Simulation summary

* HfNbNiSi3 (space group Amm2, #38): hybrid DFT (HSE06) calculated band gap 0.0 eV
* Fe3Pt2Pd (space group P4/mmm): hybrid DFT (HSE06) calculated band gap 0.0 eV
* Ag5Al (space group P4/mmm, #123), -1.5% uniaxial strain along [100]: hybrid DFT (HSE06) calculated band gap 0.0 eV
* Ba2ZrGeO6 (space group P4/mmm, #123), on the lattice of Ba2ZrSnO6: hybrid DFT (HSE06) calculated band gap 2.7 eV
* RbLaSe2 (space group R-3m, #166): DFT (LDA) calculated band gap 2.1 eV
* Ga4SnSb2Te (space group I-42m, #121): PBEsol0+SOC calculated band gap 1.2 eV
* K2CdBr2Cl2 (space group C2/m, #12): hybrid DFT (HSE06) calculated band gap 4.5 eV
* In5ScN6 (space group P31m): HSE12+SOC calculated band gap 2.0 eV
* Mg2TiO4 (space group C2/m), on the lattice of Mg2ZrO4: SCAN calculated band gap 2.8 eV
* ordered Sn0.4Si0.4Ge0.2 (space group R3m, #160), -2.4% uniaxial strain along [0001], other dimensions held: LAK (remark: doubtful: so small a gap may close between the k-points) calculated band gap 0.0 eV
* Sr3PbSe4 (space group Pmmm): hybrid DFT (HSE06) calculated band gap 2.6 eV
* Rb2HgSe2 (space group I4/mmm, #139): hybrid DFT (HSE06) calculated band gap 2.6 eV
* CsBC (space group P-6m2, #187): hybrid DFT (HSE06) calculated band gap 0.0 eV
* niobium tetrafluoride (space group I4/mmm, #139), -1% uniaxial strain along [100]: r2SCAN+rVV10+SOC calculated band gap 0.0 eV
* MgAl2B2O7 (space group R32, #155): hybrid DFT (HSE06) calculated band gap 6.5 eV
* Sr3Fe2O5 (space group Immm, #71), at 6 GPa: hybrid DFT (HSE06) (remark: doubtful) calculated band gap 1.0 eV